HSE06 run on PtGeTe (P213), (001) surface, 9.4 Å film finished: electron affinity = 4.63 eV
r²SCAN run on CdPb₂Se₃ (P3̄m1), (101̄0) facet, 7.3 Å thick layer finished: electron affinity = 3.84 eV
r2SCAN+D3(BJ) run on Pt3TeSe5 (R3), sheet, 2 layers (remark: doubtful) finished: electron affinity = 4.82 eV
optB86b-vdW run on BaSSe (Cmcm), nanosheet, 2 ML finished: electron affinity = 3.51 eV
HSE06+D3 run on Ga₂In₄Se₃Te₃ (Cm), nanosheet, 2 ML (remark: doubtful) finished: electron affinity = 3.94 eV
HISS run on BeCdSSe (P3m1), (112̄0) facet, 13.3 Å thick layer finished: electron affinity = 3.13 eV
PBEsol run on BiK₂Na (P6₃/mmc), (101̄0) facet, 4.9 Å thick layer finished: electron affinity = 1.78 eV
HSE06 run on C₄Hf₂SiTi (P3m1), (112̄0) facet, 6.8 Å thick layer finished: electron affinity = 2.47 eV
rev-vdW-DF2 run on Cd₅S₂Se₃ (R3m), (112̄0) facet, 8.5 Å thick layer finished: electron affinity = 4.47 eV
r²SCAN run on antipolar orthorhombic zirconium dioxide, (010) facet, 5.0 Å thick layer finished: electron affinity = 3.32 eV; vs expt.: ZrO2 (phase not stated): electron affinity 2.07 eV
vdW-DF3-opt1 run on Br₂CsFSn (P2₁/m), (010) facet, 13.1 Å thick layer (remark: doubtful: the cells may differ in a second way, such as a distortion that only some of them made, so their differences needn't come from the stated change) finished: electron affinity = 2.57 eV
BEEF-vdW run on Ag₂Cu₂O₆Te, (010) slab, ≈9-Å-thick layer with the outermost Cu substituted by Zn, indices in the ordered crystal's lattice basis finished: electron affinity = 4.53 eV
r2SCAN+rVV10 run on Ca2MgS3 (P-3m1), (11-20) surface, 9.7 Å film finished: electron affinity = 2.17 eV
r²SCAN run on BiLuO₃ (Pnma), (100) facet, 9.1 Å thick layer finished: electron affinity = 3.16 eV
rVV10 run on TlNbOBr4 (C2), sheet, 2 layers finished: electron affinity = 5.60 eV
sX-LDA run on H₄MgSr (Cmc2₁), (010) facet, 13.3 Å thick layer finished: electron affinity = 2.12 eV
HSE12s run on Cl₆HgPdTl₂ (C2/m), (100) facet, 10.3 Å thick layer finished: electron affinity = 3.84 eV
HISS run on Cu2CrSe4, Al substituting for Cu in a sheet, 1 in 8 (remark: doubtful) finished: electron affinity = 5.60 eV
HISS run on As₂CsNaPt (Cmcm), (100) facet, 10.2 Å thick layer finished: electron affinity = 1.60 eV
mBEEF run on YInGaN3, (100) film, about 11 Å thick (on the ordered crystal's own axes) finished: electron affinity = 4.35 eV
HSE06 run on AgAsO₃ (C2/m), (110) facet, 12.2 Å thick layer finished: electron affinity = 4.93 eV
PBEsol run on Tm2Si2O7 (C2/m), (110) surface, 5.3 Å film (remark: not the ground state) finished: electron affinity = 5.81 eV
optB88-vdW run on ZnO (zinc oxide) (Pbca), (100) facet, 8.2 Å thick layer finished: electron affinity = 4.20 eV; vs expt.: ZnO (P63mc): electron affinity 4.3 eV (n-type)
PBEsol run on O3-NaCoO2 (R-3m), (11-20) surface, 7.2 Å film (remark: doubtful) finished: electron affinity = 3.53 eV